Computed values

| compound | space group | system | method | remark | density of states within about 0.4 eV of the Fermi level [states/eV per atom] |
|---|---|---|---|---|---|
| BaNi3Ge2 | P6_3/mmc, hexagonal | - | DFT (r2SCAN) | - | 0.612 |
| Yb4Bi3 | I-43d, cubic | neutral Yb_Bi center, 28-atom simulation cell | DFT-PBEsol | doubtful | 8.665 |